1. HfTiSi2 in Pmn21: r2SCAN D(E) averaged from about 0.4 eV below to about 0.4 eV above EF 0.311 states/eV per atom
2. VGe2Sb in R3m: PBEsol unit-cell edge length a 3.633 Å, c 20.10 Å, ρ_calc 6.894 g cm⁻³, ⟨dNN⟩ 2.571 Å, minimum distance between any two atoms 2.519 Å
3. ordered Cd0.75Zn0.25S0.75Se0.25 in #46, O(i)^× defect, 32-atom cell: HSE06 calculated max. energy gap near EF 2.011 eV, calculated energy gap between occupied and unoccupied states 2.011 eV
4. beta-silicon nitride: LDA unit-cell edge length a 7.590 Å, c 2.898 Å, ρ_calc 3.222 g cm⁻³, ⟨dNN⟩ 1.728 Å, minimum distance between any two atoms 1.726 Å [observed: a = 7.604, c = 2.908 Å (β, hexagonal), density 3.2 g/cm³ (β)]